{"formula": "Al₄RuTaTi₂", "sg": "Pmm2", "case": "scandium-on-tantalum substitution, 1 in 4", "xc": "HSE06", "electronic density of states near the Fermi level (within about 0.4 eV) [states/eV per atom]": 0.478}
{"formula": "AlCoRhRu", "sg": "P3m1", "case": "neutral nitrogen at an interstitial site, 36-atom cell", "xc": "PBEsol", "electronic density of states near the Fermi level (within about 0.4 eV) [states/eV per atom]": 0.933, "spin polarisation in the vicinity of the Fermi level [%]": -18.72, "net μ_spin per cell [Bohr magnetons]": 18.42, "largest local spin magnetic moment μ_spin [Bohr magnetons]": 1.799}
{"formula": "Au₃Ba₄", "sg": "P1̄", "xc": "r2SCAN", "electronic density of states near the Fermi level (within about 0.4 eV) [states/eV per atom]": 0.705}
{"formula": "Ru₂Sr₂As₂N", "sg": "C2/m", "xc": "rev-vdW-DF2", "electronic density of states near the Fermi level (within about 0.4 eV) [states/eV per atom]": 0.501}
{"formula": "MoP", "sg": "P3m1", "case": "Y substituting for Mo, 1 in 18", "xc": "PBEsol", "electronic density of states near the Fermi level (within about 0.4 eV) [states/eV per atom]": 0.419}
{"formula": "Sc3IrGa3", "sg": "C2/m", "case": "Hg substituting for Ga (next to 1 Ga and 3 Ir), 1 in 18", "xc": "r²SCAN+SOC", "electronic density of states near the Fermi level (within about 0.4 eV) [states/eV per atom]": 0.613}
{"formula": "Sc₄CNS₂", "sg": "P2/m", "xc": "PBEsol", "electronic density of states near the Fermi level (within about 0.4 eV) [states/eV per atom]": 0.242}
{"formula": "Mg5Al9", "sg": "R-3m", "xc": "PBEsol", "electronic density of states near the Fermi level (within about 0.4 eV) [states/eV per atom]": 0.417}
{"formula": "Ag", "sg": "Cmcm", "xc": "mBEEF", "electronic density of states near the Fermi level (within about 0.4 eV) [states/eV per atom]": 0.264}
{"formula": "HfMo2N3", "sg": "P6322", "case": "neutral O interstitial, 36-atom cell", "xc": "OFR2", "electronic density of states near the Fermi level (within about 0.4 eV) [states/eV per atom]": 0.338}
{"formula": "Ti₂HfN₃", "sg": "P4/nmm", "case": "oxygen-on-nitrogen substitution (next to 6 Ti), 1 in 24", "xc": "HSE03", "electronic density of states near the Fermi level (within about 0.4 eV) [states/eV per atom]": 0.328}
{"formula": "WN2", "sg": "Fm-3m", "xc": "PBEsol", "electronic density of states near the Fermi level (within about 0.4 eV) [states/eV per atom]": 0.674}
{"formula": "Ge₅Si₂C", "sg": "Pm", "case": "neutral carbon monovacancy, 32-atom cell", "xc": "PBEsol", "electronic density of states near the Fermi level (within about 0.4 eV) [states/eV per atom]": 0.203}
{"formula": "SnHfS₃Te", "sg": "Cm", "xc": "TASK", "electronic density of states near the Fermi level (within about 0.4 eV) [states/eV per atom]": 0.040}
{"formula": "ZnCaGe", "sg": "P6₃/mmc", "case": "copper-on-zinc substitution, 1 in 8", "xc": "PBEsol", "electronic density of states near the Fermi level (within about 0.4 eV) [states/eV per atom]": 0.248}
{"formula": "Rh₃Hf₂Y", "sg": "P4/mmm", "case": "neutral rhodium monovacancy (13-fold site), 24-atom cell", "xc": "PBEsol", "electronic density of states near the Fermi level (within about 0.4 eV) [states/eV per atom]": 0.751}
{"formula": "Nb3Au", "sg": "Pm-3n", "case": "V substituting for Nb, 1 in 24", "xc": "r²SCAN+D3(BJ)-ATM", "electronic density of states near the Fermi level (within about 0.4 eV) [states/eV per atom]": 1.084, "spin polarisation in the vicinity of the Fermi level [%]": 5.57, "net μ_spin per cell [Bohr magnetons]": 6.223, "largest local spin magnetic moment μ_spin [Bohr magnetons]": 1.548}
{"formula": "Pd₃PtTe₈", "sg": "C2/m", "case": "bromine-on-tellurium substitution (site 2 of 3), 1 in 24", "xc": "rev-vdW-DF2", "electronic density of states near the Fermi level (within about 0.4 eV) [states/eV per atom]": 0.466}
{"formula": "Hf3TiIn", "sg": "Cmcm", "xc": "HSE06", "electronic density of states near the Fermi level (within about 0.4 eV) [states/eV per atom]": 0.700, "polycrystalline shear modulus in the Voigt-Reuss-Hill approximation [GPa]": 53.17, "aggregate Young's modulus Y (VRH) [GPa]": 137.0, "ν (Hill average)": 0.288}
{"formula": "Cu₉Ni₃Y", "sg": "P1̄", "case": "manganese-on-copper substitution (next to 10 Cu, 3 Ni and 1 Y), 1 in 18", "xc": "PBEsol", "electronic density of states near the Fermi level (within about 0.4 eV) [states/eV per atom]": 0.541, "spin polarisation in the vicinity of the Fermi level [%]": -7.25, "net μ_spin per cell [Bohr magnetons]": 3.919, "largest local spin magnetic moment μ_spin [Bohr magnetons]": 3.420}
{"formula": "Cu₃CoY₄", "sg": "Pmm2", "case": "palladium-on-copper substitution (site 3 of 3), 1 in 12", "xc": "HSE06", "electronic density of states near the Fermi level (within about 0.4 eV) [states/eV per atom]": 0.633}
{"formula": "Sc5Ge2Te2", "sg": "Cmce", "case": "As substituting for Ge, 1 in 8", "xc": "r²SCAN+SOC", "electronic density of states near the Fermi level (within about 0.4 eV) [states/eV per atom]": 0.796}
{"formula": "Cu5In", "sg": "Cmmm", "case": "Ni substituting for Cu (site 1 of 3), 1 in 30", "xc": "r2SCAN", "electronic density of states near the Fermi level (within about 0.4 eV) [states/eV per atom]": 0.312}
{"formula": "InAlS2", "sg": "I4/mcm", "xc": "HISS", "electronic density of states near the Fermi level (within about 0.4 eV) [states/eV per atom]": 0.037}
{"formula": "Pd₂V₂C", "sg": "R3̄m", "xc": "MGGAC", "electronic density of states near the Fermi level (within about 0.4 eV) [states/eV per atom]": 0.854}
{"formula": "Y₅Ge₃O", "sg": "P6₃/mcm", "case": "scandium-on-yttrium substitution (8-fold site), 1 in 20", "xc": "r²SCAN+SOC", "electronic density of states near the Fermi level (within about 0.4 eV) [states/eV per atom]": 0.389}
{"formula": "AlB2-type TaB₂", "case": "tungsten-on-tantalum substitution, 1 in 8", "xc": "WC", "electronic density of states near the Fermi level (within about 0.4 eV) [states/eV per atom]": 0.318}
{"formula": "Al₄Zn₃MgBa₂", "sg": "P4̄m2", "xc": "BEEF-vdW", "electronic density of states near the Fermi level (within about 0.4 eV) [states/eV per atom]": 0.535}
{"formula": "Al₂Mo₅Ti", "sg": "R3̄m", "case": "neutral aluminum monovacancy, 32-atom cell", "xc": "r²SCAN+SOC", "electronic density of states near the Fermi level (within about 0.4 eV) [states/eV per atom]": 0.727}
{"formula": "SnZnCoO₄", "sg": "Imma", "xc": "r2SCAN", "electronic density of states near the Fermi level (within about 0.4 eV) [states/eV per atom]": 0.098, "spin polarisation in the vicinity of the Fermi level [%]": -94.98, "largest local spin magnetic moment μ_spin [Bohr magnetons]": 2.625}
{"formula": "Zn₂ZrSc", "sg": "P4/mmm", "case": "neutral zinc antisite on the zirconium site, 32-atom cell", "xc": "HISS", "electronic density of states near the Fermi level (within about 0.4 eV) [states/eV per atom]": 0.479}
{"formula": "Ni₄Pt₃Co₂Mn₃", "sg": "P4mm", "case": "silver-on-nickel substitution (next to 4 Mn, 4 Ni and 4 Pt), 25% Ag", "xc": "PBEsol", "electronic density of states near the Fermi level (within about 0.4 eV) [states/eV per atom]": 1.069, "spin polarisation in the vicinity of the Fermi level [%]": 9.14, "net μ_spin per cell [Bohr magnetons]": 14.2, "largest local spin magnetic moment μ_spin [Bohr magnetons]": 3.693}